{"formula": "Bi3AsTe6", "sg": "R3m", "case": "holes", "xc": "HSE06 + SOC", "highest power factor normalised by the relaxation time at 300 K [×10¹⁰ W/(m K² s)]": 12, "highest power factor normalised by the relaxation time at 600 K [×10¹⁰ W/(m K² s)]": 20}
{"formula": "rocksalt AmN", "xc": "r²SCAN", "lowest plasmon frequency [eV]": 13.66}
{"formula": "IrSb2", "sg": "P2_1/c, monoclinic", "xc": "r²SCAN", "electric field gradient Vzz at Ir [×10²¹ V/m²]": 15.9, "electric field gradient asymmetry η at the iridium nucleus": 0.55, "magnitude of the Ir quadrupole coupling constant [MHz]": 313, "position of the highest-frequency peak in the iridium NQR spectrum [MHz]": 164}
{"formula": "CrFeRh4Ga2", "sg": "P4/mmm", "xc": "r2SCAN + SOC", "Cr orbital magnetic moment (spin quantization axis along c) [Bohr magnetons]": 0.029, "Fe orbital magnetic moment (spin quantization axis along c) [Bohr magnetons]": 0.057, "Rh orbital magnetic moment (spin quantization axis along c) [Bohr magnetons]": 0.007, "Cr orbital magnetic moment (spin quantization axis along a) [Bohr magnetons]": 0.011, "Fe orbital magnetic moment (spin quantization axis along a) [Bohr magnetons]": 0.059, "Rh orbital magnetic moment (spin quantization axis along a) [Bohr magnetons]": 0.010}